compound, symmetry, case, method, ¹⁴N NQCC [MHz], Voronoi atomic spin population ρ [electrons]
beta-silicon nitride, "P63/m, No. 176", "complex formed by a vacant Si site and a vacant N site, charge +1, spin 1, on the N site with 3 Si at a mean 1.73 Å, about C1 symmetry, nucleus: N with 3 Si at 1.70 to 1.74 Å, 4.83 Å from the atom with the most spin, mean of 2 alike", r2SCAN on HSE06 geometries, -2.16, 0.050